Calculated properties

r2SCAN+rVV10 predicts that the etch step (*O)3Si(OSi(CH3)3) + HCl(g) → (*O)3SiCl + Si(CH3)3(OH)(g) (HCl replacing OSi(CH3)3) on noncrystalline SiO2 with a mixed termination of Me3SiO (2.1 per nm²) and OH (2.1 per nm²) (reacting Si initially has O nearest neighbors at 1.59, 1.61, 1.65 and 1.65 Å and loses its bond to the one at 1.59 Å, 1.45 nm² cell) (remark: one patch of a glass that a learned potential made; one site of one small amorphous model) has an equilibrium length of the product's new Si-Cl bond of 2.03 angstrom.